Simulation summary

methylated amorphous SiO2 (a model of SiOCH), with 2.8 Si-CH3 and 1.4 OH per nm², reaction BuPO3H2 → O2P(OH)Bu* + H* (by O-H scission, opening one of the surface's Si-O bonds; BuPO3H2 = butylphosphonic acid), 1.45 nm² cell, gas at 10 Pa / transition-state theory on HSE06-D3(BJ)//r²SCAN+rVV10 (remark: r2SCAN+rVV10 missed its lab check on sticking probabilities; a lower path may exist; one patch of a glass that a learned potential made; the product can fall back, so it assumes a further step that takes 1 s; the slab may have a lower form; with estimated vibrations) / log10 of the net rate per site in s⁻¹, ignoring competing reactions (150 °C) -9.3 / log10 of the net rate per site in s⁻¹, ignoring competing reactions (250 °C) -10.4 / log10 of the net rate per site in s⁻¹, ignoring competing reactions (350 °C) -11.4 / log10 of the net rate per site in s⁻¹, ignoring competing reactions (450 °C) -12.2